DFT results

UOBr [R-3m] / r²SCAN+rVV10 / ΔE_f -2.69 eV/atom
BaLa5S8 [I-4] / r2SCAN / ΔE_f -2.48 eV/atom
CrI3 [R-3] / r²SCAN+U+rVV10 / mean Bader atomic volume of chromium 11.6 Å3 / mean Bader atomic volume of iodine 41.9 Å3
C9H10Cl2CuN2 [P-1] / r²SCAN+rVV10 / mean Bader charge on nitrogen atoms -1.31 e / mean Bader charge on hydrogen atoms 0.10 e / mean Bader charge on copper atoms 1.02 e / mean Bader charge on carbon atoms 0.21 e / mean Bader charge on chlorine atoms -0.64 e